DFT results

Task: estimate the DFT (PBEsol) result for polar orthorhombic (Pca21) HfO2 with La on 3.12% of the cation sites, Gd on 3.12% of the cation sites and compensating vacancies on 1.56% of the O sites (stress-free, one quasi-random Hf30LaGdO63 cell) (remark: not checked against measurements).
Answer: a 5.249 Å, b-axis lattice parameter 5.037 Å and c 5.078 Å

Q: What does DFT (r2SCAN) give for wurtzite AlN with Gd on 8.33% of the cation sites ((0001) film at +2% biaxial strain, one quasi-random Al44Gd4N48 cell) (remark: not checked against measurements)?
A: The a is 3.236 Å and the c is 4.973 Å.

Q: What does r²SCAN+rVV10 give for halite-type Al0.83Sc0.17N with gallium replacing 50% of the host cations (σ = 0, single SQS configuration, Ga24Al16Sc8N48)?
A: The a is 4.211 Å.

Task: estimate the DFT (LDA) result for the layered Ruddlesden-Popper perovskite Sr3Ti2O7 ((001) film clamped to the lattice of SrVO3, space group Ccce, the ideal Ruddlesden-Popper cell's axes a ≤ b) (remark: not checked against measurements).
Answer: lattice constant a 3.776 Å, unit cell parameter b 3.776 Å, lattice constant c 20.375 Å, volume per formula unit 145.27 Å³ and ⟨B–X–B⟩ angle (B = octahedral cation, X = bridging anion) 171.1 degrees

Q: What does DFT (r2SCAN) give for polar orthorhombic (Pca21) Hf0.5Zr0.5O2 with Mg on 3.12% of the cation sites and compensating vacancies on 1.56% of the O sites ((111) film, biaxial strain ε = -3%, one quasi-random cation arrangement in a Zr16Hf15MgO63 cell) (remark: not checked against measurements)?
A: The a is 5.188 Å, the b-axis lattice parameter is 5.010 Å and the c is 5.044 Å.

Task: estimate the DFT (PBEsol) result for wurtzite AlN with Mg on 25% of the cation sites and Ta on 12.5% of the cation sites ((0001) film at -1% biaxial strain, one quasi-random Al30Mg12Ta6N48 cell) (remark: not checked against measurements).
Answer: a 3.194 Å and c 5.103 Å

Task: estimate the DFT (r2SCAN) result for Re7B3 in P6_3mc.
Answer: lattice constant a 7.500 Å and lattice constant c 4.889 Å
Experimentally, Re7B3 (P63mc) has a = 7.504 Å (hexagonal).

Q: What does DFT (r2SCAN) give for Pt3Ga7 in Im-3m?
A: The lattice constant a is 8.796 Å.
Measurements on it find a = 8.799 Å (Ir3Sn7 type (D8f)).

Task: estimate the hybrid DFT (HSE06) result for Gd/Ta co-substituted Pca2₁ Hf0.5Zr0.5O2 (Gd on 6.25% of cation sites, Ta on 6.25% of cation sites) (σ = 0, single SQS configuration, Hf14Zr14Gd2Ta2O64) (remark: not checked against measurements).
Answer: a 5.268 Å, b-axis lattice parameter 5.063 Å and c 5.088 Å

Task: estimate the DFT (LDA) result for layered hexagonal (held flat) ZnO with Mg on 58.3% of the cation sites (stress-free, one quasi-random Mg28Zn20O48 cell) (remark: not checked against measurements).
Answer: a 3.428 Å and c 4.225 Å

Q: What does DFT (LDA) give for rutile TiO2 ((001) film strained 50% of the way to the lattice of SnO2, space group I-4, the ideal rutile cell's axes a ≤ b) (remark: not checked against measurements; its symmetry isn't settled)?
A: The lattice constant a is 4.638 Å, the unit cell parameter b is 4.638 Å, the lattice constant c is 2.887 Å and the volume per formula unit is 31.06 Å³.

Q: What does DFT (PBEsol) give for layered hexagonal (held flat) Al0.67Sc0.33N with In on 8.33% of the cation sites (stress-free, one quasi-random Al28Sc16In4N48 cell) (remark: not checked against measurements)?
A: The a is 3.471 Å and the c is 4.333 Å.